compound & space group & case & functional & E$_{vac}$ − E$_{CBM}$ [eV] \\
\hline
CdHgS$_{2}$ & R3m & (11$\bar{2}$0) surface plane, d$_{slab}$ = 8.3 Å & LDA & 4.99 \\
TiNiGe half-Heusler & - & (110) surface plane, d$_{slab}$ = 7.9 Å & r²SCAN & 4.05 \\
TiSn$_{2}$Pt$_{2}$Se$_{10}$ & C2/m & isolated sheet, thickness 1 layer & r2SCAN+D3(BJ) & 5.40 \\
MgCd2O3 & Cmc21 & (100) surface, 5.3 Å film & r²SCAN & 4.05 \\
imiterite Ag$_{2}$HgS$_{2}$ & - & (010) surface plane, d$_{slab}$ = 15.7 Å & HSE12s & 4.44 \\
GaBN2 & P3m1 & (11-20) surface, 8.6 Å film & HSE & 2.45 \\
MnOF$_{2}$ & P2$_{1}$/c & (010) surface plane, d$_{slab}$ = 9.8 Å & HSE & 5.85 \\
SrOsO$_{3}$ & C2/m & (001) surface plane, d$_{slab}$ = 16.4 Å & LDA & 3.97 \\